First-principles data

crystal; space group; method; result
Y4As3S; Cmmm; HSE06; cell volume per atom 24 Å3/atom
Mg5HgO6; P-6m2; SevenNet-0 (machine-learned potential); softest optical mode frequency at q = 0 (negative if unstable) -136.7 cm^-1